crystal & case & theory & remark & Mg 2p initial-state CLS vs. Mg_Si (q = -2) [eV] \\
\hline
4H-SiC & Be atom occupying a Si lattice site complexed with a Mg atom occupying a Si lattice site ($\mathrm{Be_{Si}}$–$\mathrm{Mg_{Si}}$), 4H polytype, charge -2, on the Si site with 4 C at 1.88 to 1.89 Å, atom: Mg with 4 C at 2.07 to 2.18 Å, part of the defect & r²SCAN ΔSCF & such values missed their lab check, which had only other elements; the ground state's spin is unsure; the frozen core may make Mg's shifts 10 to 20% too large & 0.75 \\